When LaTaGe (lanthanum tantalum germanide) (P4/nmm) is calculated with r²SCAN, the resistivity times mean free path, ρλ (along c) is 36.93 10⁻¹⁶ Ω m².
We ran PET-OMAD-S (machine-learned potential) on In4SSe (C2/m) (-1% biaxial strain in the (001) plane) and found that its lowest optical phonon at the zone centre (negative if imaginary) is 30.81 cm⁻¹.
When Cs₂PdH₆ (cesium palladium hydride) (Fm3̄m) is calculated with GGA-PBEsol (remark: without LO-TO splitting), the highest zone-center phonon frequency is 1946 cm⁻¹.
When YAlO₂S (P4mm) is calculated with LDA, the volume is 14.0 Å³ per atom.